Formula, Case, Functional, Remark, Result
H* + TiCl2* → HCl* + TiCl* on Al-terminated Al3Ti(110), -, harmonic transition-state theory on optB88-vdW//rev-vdW-DF2, the same calculation in rev-vdW-DF2 missed its lab check on barriers, "log10 of the forward rate constant in s⁻¹ at 200 °C, per site at unit coverages -7.4; log10 of the forward rate constant in s⁻¹ at 300 °C, per site at unit coverages -3.6; log10 of the forward rate constant in s⁻¹ at 400 °C, per site at unit coverages -0.9; log10 k_b (s⁻¹ per site, unit coverages) at 300 °C 12.0"
the reaction IrF2* + H* → IrF* + HF* on Ir(111), -, harmonic transition-state theory on RPBE//rev-vdW-DF2, -, "log10 of the forward rate constant in s⁻¹ at 200 °C, per site at unit coverages 8.4; log10 of the forward rate constant in s⁻¹ at 300 °C, per site at unit coverages 9.1; log10 of the forward rate constant in s⁻¹ at 400 °C, per site at unit coverages 9.5; log10 k_b (s⁻¹ per site, unit coverages) at 300 °C 4.5"
elementary step Rh(CF3C(O)CC(CF3)O)(ads) → Rh(ads) + CF3C(O)CC(CF3)O(ads) on the Rh(211) surface, -, harmonic transition-state theory on rev-vdW-DF2, this method missed its lab check on barriers; an earlier saddle may be higher, "log10 of the rate constant of the forward reaction in s⁻¹ at 200 °C 7.0; log10 of the rate constant of the forward reaction in s⁻¹ at 300 °C 8.0; log10 of the rate constant of the forward reaction in s⁻¹ at 400 °C 8.7; log10 k_b (s⁻¹ per site, unit coverages) at 300 °C 11.2"
"Br-transfer step from adsorbed SiBr2(CH3)2 to the Mo(110) surface, SiBr2(CH3)2* → SiBr(CH3)2* + Br*", -, harmonic transition-state theory on optB88-vdW//rev-vdW-DF2, "the same calculation in rev-vdW-DF2 missed its lab check on barriers; the barrier may be too low, as DFT didn't follow the whole path", "log10 of the rate constant of the forward reaction in s⁻¹ at 200 °C 10.6; log10 of the rate constant of the forward reaction in s⁻¹ at 300 °C 10.9; log10 of the rate constant of the forward reaction in s⁻¹ at 400 °C 11.2; log10 k_b (s⁻¹ per site, unit coverages) at 300 °C 8.2; log10 of the probability of reaction per surface impingement from the gas at 300 °C 0.0"
the reaction Al(CH3CH(CH2)CH3)2(Me-amd)* → Al(CH3CH(CH2)CH3)2* + Me-amd* on Al/Ir-terminated IrAl(110), "Me-amd: N,N'-dimethylacetamidinate", harmonic transition-state theory on r2SCAN+rVV10//rev-vdW-DF2, the same calculation in rev-vdW-DF2 missed its lab check on barriers; the saddle has no imaginary mode on a rigid slab, "log10 of the rate constant of the forward reaction in s⁻¹ at 200 °C 12.2; log10 of the rate constant of the forward reaction in s⁻¹ at 300 °C 12.4; log10 of the rate constant of the forward reaction in s⁻¹ at 400 °C 12.6; log10 k_b (s⁻¹ per site, unit coverages) at 300 °C 8.4; log10 of the probability of reaction per surface impingement from the gas at 300 °C 0.0"
decomposition of adsorbed Al(C2H5)3I to adsorbed Al(C2H5)2I and adsorbed C2H5 on Al-terminated θ-CuAl2(001), -, harmonic transition-state theory on optB88-vdW//rev-vdW-DF2, the same calculation in rev-vdW-DF2 missed its lab check on barriers; the saddle is mainly another motion than the bond's breaking, "log10 of the rate constant of the forward reaction in s⁻¹ at 200 °C 8.1; log10 of the rate constant of the forward reaction in s⁻¹ at 300 °C 8.8; log10 of the rate constant of the forward reaction in s⁻¹ at 400 °C 9.3; log10 k_b (s⁻¹ per site, unit coverages) at 300 °C 4.6"
"H-transfer step from adsorbed CH3C(O)N to the Cu(111) surface, CH3C(O)N* → CH2C(O)N* + H*", -, harmonic transition-state theory on RPBE//rev-vdW-DF2, -, "log10 of the rate constant of the forward reaction in s⁻¹ at 200 °C -9.4; log10 of the rate constant of the forward reaction in s⁻¹ at 300 °C -5.7; log10 of the rate constant of the forward reaction in s⁻¹ at 400 °C -3.1; log10 k_b (s⁻¹ per site, unit coverages) at 300 °C 8.4"
reaction HCl* → Cl* + H* on Co/Si-terminated CoSi(100) precovered with 8.5 Cl per nm², supercell area of 1.17 nm², harmonic transition-state theory on optB88-vdW//rev-vdW-DF2, the same calculation in rev-vdW-DF2 missed its lab check on clean surfaces' barriers; the surface itself rearranges, "log10 of the rate constant of the forward reaction in s⁻¹ at 200 °C 2.4; log10 of the rate constant of the forward reaction in s⁻¹ at 300 °C 3.9; log10 of the rate constant of the forward reaction in s⁻¹ at 400 °C 5.0; log10 of the reactive sticking probability at 300 °C, assuming no blocking by the layer -8.0"
"Br-transfer step from adsorbed BHBr2 to the W(110) surface, BHBr2* → BHBr* + Br*", -, harmonic transition-state theory on optB88-vdW//rev-vdW-DF2, the same calculation in rev-vdW-DF2 missed its lab check on barriers, "log10 of the rate constant of the forward reaction in s⁻¹ at 200 °C 12.0; log10 of the rate constant of the forward reaction in s⁻¹ at 300 °C 12.2; log10 of the rate constant of the forward reaction in s⁻¹ at 400 °C 12.2; log10 k_b (s⁻¹ per site, unit coverages) at 300 °C 2.4; log10 of the probability of reaction per surface impingement from the gas at 300 °C 0.0"
reaction Si2H6* → 2 SiH3* on Si-terminated C54-TiSi2(111) precovered with 8.8 Si per nm², supercell area of 1.36 nm², harmonic transition-state theory on RPBE//rev-vdW-DF2, "the reactant is unbound in this method, so this means little", log10 of the rate constant of the forward reaction in s⁻¹ at 200 °C 0.5; log10 of the rate constant of the forward reaction in s⁻¹ at 300 °C 2.5; log10 of the rate constant of the forward reaction in s⁻¹ at 400 °C 3.9
H transfer from adsorbed cyclo[CH2CH2CH2CH2CH] to the Si-terminated tetragonal MoSi2(112) surface to form adsorbed cyclo[CH2CH2CH2CHCH], -, harmonic transition-state theory on rev-vdW-DF2, "this method missed its lab check on barriers; the barrier may be too low, as DFT didn't follow the whole path", "log10 of the rate constant of the forward reaction in s⁻¹ at 200 °C -2.7; log10 of the rate constant of the forward reaction in s⁻¹ at 300 °C 0.0; log10 of the rate constant of the forward reaction in s⁻¹ at 400 °C 2.0; log10 k_b (s⁻¹ per site, unit coverages) at 300 °C 1.4"
CNH* dissociation into NH* and C* on Ru(0001), -, harmonic transition-state theory on RPBE//rev-vdW-DF2, -, "log10 of the rate constant of the forward reaction in s⁻¹ at 200 °C 1.3; log10 of the rate constant of the forward reaction in s⁻¹ at 300 °C 3.3; log10 of the rate constant of the forward reaction in s⁻¹ at 400 °C 4.7; log10 k_b (s⁻¹ per site, unit coverages) at 300 °C -3.1"
surface reaction cyclo[C(CH2CH3)(SiCl3)CHCHCHCH](ads) → cyclo[C(CH2CH3)(SiCl2)CHCHCHCH](ads) + Cl(ads) on NiSi(111) with mixed Ni/Si termination, -, harmonic transition-state theory on rev-vdW-DF2, this method missed its lab check on barriers, "log10 of the rate constant of the forward reaction in s⁻¹ at 200 °C -0.3; log10 of the rate constant of the forward reaction in s⁻¹ at 300 °C 2.1; log10 of the rate constant of the forward reaction in s⁻¹ at 400 °C 3.7; log10 k_b (s⁻¹ per site, unit coverages) at 300 °C -9.9; log10 of the probability of reaction per surface impingement from the gas at 300 °C -2.7"
splitting of chemisorbed SiCl2F2 into adsorbed SiClF2 and a chlorine adatom on Si-terminated TaSi2(10-12), -, harmonic transition-state theory on optB88-vdW//rev-vdW-DF2, the same calculation in rev-vdW-DF2 missed its lab check on barriers, "log10 of the rate constant of the forward reaction in s⁻¹ at 200 °C 4.9; log10 of the rate constant of the forward reaction in s⁻¹ at 300 °C 6.1; log10 of the rate constant of the forward reaction in s⁻¹ at 400 °C 7.0; log10 k_b (s⁻¹ per site, unit coverages) at 300 °C -0.9; log10 of the probability of reaction per surface impingement from the gas at 300 °C -6.6"
the reaction cyclo[C(CH2CH3)CH2CH2CHCH]* → EtCpH* + H* on Al/Ni-terminated NiAl(110), EtCpH: 1-ethylcyclopentadiene, harmonic transition-state theory on RPBE//rev-vdW-DF2, -, "log10 of the rate constant of the forward reaction in s⁻¹ at 200 °C 9.2; log10 of the rate constant of the forward reaction in s⁻¹ at 300 °C 10.0; log10 of the rate constant of the forward reaction in s⁻¹ at 400 °C 10.6; log10 k_b (s⁻¹ per site, unit coverages) at 300 °C 10.3"
reaction Mo(NH3)(Cp)* → Mo(Cp)* + NH3* on Mo/N-terminated β-Mo2N(001), -, harmonic transition-state theory on RPBE//rev-vdW-DF2, -, log10 of the rate constant of the forward reaction in s⁻¹ at 200 °C 11.8; log10 of the rate constant of the forward reaction in s⁻¹ at 300 °C 12.1; log10 of the rate constant of the forward reaction in s⁻¹ at 400 °C 12.3
AlHBr2(ads) → AlBr2(ads) + H(ads) on Al-terminated γ-TiAl(110), -, harmonic transition-state theory on RPBE//rev-vdW-DF2, -, "log10 of the rate constant of the forward reaction in s⁻¹ at 200 °C 11.1; log10 of the rate constant of the forward reaction in s⁻¹ at 300 °C 11.5; log10 of the rate constant of the forward reaction in s⁻¹ at 400 °C 11.7; log10 k_b (s⁻¹ per site, unit coverages) at 300 °C 7.9; log10 of the probability of reaction per surface impingement from the gas at 300 °C 0.0"
reaction CHCHCCHCH* → CHCHC* + C2H2* on Si-terminated PtSi(011) (axes b < a < c), -, harmonic transition-state theory on optB88-vdW//rev-vdW-DF2, the same calculation in rev-vdW-DF2 missed its lab check on barriers, log10 of the rate constant of the forward reaction in s⁻¹ at 200 °C -14.4; log10 of the rate constant of the forward reaction in s⁻¹ at 300 °C -9.5; log10 of the rate constant of the forward reaction in s⁻¹ at 400 °C -6.0
"H-transfer step from adsorbed SiHCl3 to the Ni(111) surface, SiHCl3* → SiCl3* + H*", -, harmonic transition-state theory on rev-vdW-DF2, "this method missed its lab check on barriers; the path may rise further; it probably has a faster way to split; only an estimate, as no saddle converged; further bonds break past the saddle", "log10 of the rate constant of the forward reaction in s⁻¹ at 200 °C 9.7; log10 of the rate constant of the forward reaction in s⁻¹ at 300 °C 10.1; log10 of the rate constant of the forward reaction in s⁻¹ at 400 °C 10.4; log10 k_b (s⁻¹ per site, unit coverages) at 300 °C -3.2; log10 of the probability of reaction per surface impingement from the gas at 300 °C -2.4"
surface step CH2C* ⟶ CH2* + C* on the silicon-terminated (112) facet of tetragonal WSi2, -, harmonic transition-state theory on optB88-vdW//rev-vdW-DF2, the same calculation in rev-vdW-DF2 missed its lab check on barriers; the surface itself rearranges; the saddle has no imaginary mode on a rigid slab; the saddle is mainly another motion than the bond's breaking, "log10 of the rate constant of the forward reaction in s⁻¹ at 200 °C 1.2; log10 of the rate constant of the forward reaction in s⁻¹ at 300 °C 3.3; log10 of the rate constant of the forward reaction in s⁻¹ at 400 °C 4.8; log10 k_b (s⁻¹ per site, unit coverages) at 300 °C 7.8"
surface step H2* + I* → HI* + H* over Si-terminated Mo3Si(110), -, harmonic transition-state theory on optB88-vdW//rev-vdW-DF2, the same calculation in rev-vdW-DF2 missed its lab check on barriers, "log10 of the forward rate constant in s⁻¹ at 200 °C, per site at unit coverages 0.6; log10 of the forward rate constant in s⁻¹ at 300 °C, per site at unit coverages 2.9; log10 of the forward rate constant in s⁻¹ at 400 °C, per site at unit coverages 4.5; log10 k_b (s⁻¹ per site, unit coverages) at 300 °C 13.1"
SiHN(C(CH3)(NCH3))(CH3)* → SiN(C(CH3)(NCH3))(CH3)* + H* on the Ni-terminated δ-Ni2Si(100) surface (b < a < c), -, harmonic transition-state theory on r2SCAN+rVV10//rev-vdW-DF2, the same calculation in rev-vdW-DF2 missed its lab check on barriers; the surface itself rearranges, "log10 of the rate constant of the forward reaction in s⁻¹ at 200 °C 10.3; log10 of the rate constant of the forward reaction in s⁻¹ at 300 °C 10.9; log10 of the rate constant of the forward reaction in s⁻¹ at 400 °C 11.3; log10 k_b (s⁻¹ per site, unit coverages) at 300 °C 12.8"
H loss from CH2CCH* to give CHCCH* and H* on the N-terminated (10-11) facet of epsilon-TaN, -, harmonic transition-state theory on RPBE//rev-vdW-DF2, -, "log10 of the rate constant of the forward reaction in s⁻¹ at 200 °C -3.2; log10 of the rate constant of the forward reaction in s⁻¹ at 300 °C -0.2; log10 of the rate constant of the forward reaction in s⁻¹ at 400 °C 1.9; log10 k_b (s⁻¹ per site, unit coverages) at 300 °C 1.7"
splitting of chemisorbed TaHCl4 into adsorbed TaCl4 and a hydrogen adatom on Al-terminated Al3Ta(110), -, harmonic transition-state theory on optB88-vdW//rev-vdW-DF2, the same calculation in rev-vdW-DF2 missed its lab check on barriers, log10 of the rate constant of the forward reaction in s⁻¹ at 200 °C 9.5; log10 of the rate constant of the forward reaction in s⁻¹ at 300 °C 10.1; log10 of the rate constant of the forward reaction in s⁻¹ at 400 °C 10.5